According to DFT (r2SCAN), BeHgGe₂As₄ [Aem2] has a formation energy per atom of -0.07 eV atom⁻¹.

According to DFT (LDA), MgMn4S3Se2 [R3m] (remark: not the ground state; doubtful: it includes the strain energy of another functional's geometry) has a formation energy per atom of -0.34 eV atom⁻¹.

At the DFT (r2SCAN) level, Pb₃ZnS₄ [Pmn2₁] shows a formation energy per atom of -0.64 eV atom⁻¹.

At the PET-OMAD-S (machine-learned potential) level, InAl₂N₂Sb [Cm] shows a formation energy per atom of -0.43 eV atom⁻¹.

According to PET-MAD-S 1.6 (machine-learned potential), Ti3MoC3N [R3m] has a formation energy per atom of -1.06 eV atom⁻¹.

According to r2SCAN+SOC, Nb₂IrGa₃ [R-3m] (remark: doubtful: it includes the strain energy of another functional's geometry) has a formation energy per atom of -0.46 eV atom⁻¹.

According to optB88-vdW, Sc₂SbTe [Pmmn] has a formation energy per atom of -1.14 eV atom⁻¹.

At the hybrid DFT (HSE06) level, InAsSSe₂ [P3m1] (remark: doubtful: it includes the strain energy of another functional's geometry) shows a formation energy per atom of -0.30 eV atom⁻¹.

According to SevenNet-l3i5 (machine-learned potential), In7P4As3 [R3m] (R3m order with 29% unlike pairs) has a formation energy per atom of -0.22 eV atom⁻¹.

At the DFT (PBEsol) level, BaSrSi4 [P6/mmm] shows a formation energy per atom of -0.40 eV atom⁻¹.

At the TPSS level, Sn3SiC6 [R3m] (remark: doubtful: it includes the strain energy of another functional's geometry) shows a formation energy per atom of 1.18 eV atom⁻¹.

According to DFT (PBEsol), Ca₂MgGeN [P4/mmm] has a formation energy per atom of -0.73 eV atom⁻¹.

At the DFT (LDA) level, zinc pyroarsenate (Zn₂As₂O₇) [P-1] (remark: doubtful: it includes the strain energy of another functional's geometry) shows a formation energy per atom of -1.53 eV atom⁻¹.

At the r2SCAN+D3(BJ) level, C₂₆H₂₆Br₂N₂Te₃ [P-1] shows a formation energy per atom of 0.01 eV atom⁻¹.

According to MACE-MPA-0 (machine-learned potential), TaCo₅Al₄ [P4/mmm] has a formation energy per atom of -0.52 eV atom⁻¹.

According to hybrid DFT (HSE06), ordered Cs₁.₅Rb₀.₅KBi [P3m1] (remark: doubtful: it includes the strain energy of another functional's geometry) has a formation energy per atom of -0.42 eV atom⁻¹.

According to LAK, La₂PdZnP₂O₂ [P-4m2] (remark: doubtful: it includes the strain energy of another functional's geometry) has a formation energy per atom of -2.05 eV atom⁻¹.

According to PET-OMat-S (machine-learned potential), Sc4TiMnCu6 [P-3m1] has a formation energy per atom of -0.15 eV atom⁻¹.

At the RPA@r2SCAN level, Sc₂HfN₃ [P-3m1] shows a formation energy per atom of -2.03 eV atom⁻¹.

At the PET-OMAD-S (machine-learned potential) level, Mg4Sn3S7 [Imm2] shows a formation energy per atom of -0.99 eV atom⁻¹.

At the optB88-vdW level, MoPtCo [Cmmm] (remark: doubtful: it includes the strain energy of another functional's geometry) shows a formation energy per atom of -0.09 eV atom⁻¹.

According to MACE-MPA-0 (machine-learned potential), CuInSnS₄ thiospinel [Imma] has a formation energy per atom of -0.45 eV atom⁻¹.

According to DFT (PBEsol), SrPdNiBiSb [P4/nmm] has a formation energy per atom of -0.60 eV atom⁻¹.

At the MACE-MPA-0 (machine-learned potential) level, V₅Se₄ [I4/m] shows a formation energy per atom of -0.62 eV atom⁻¹.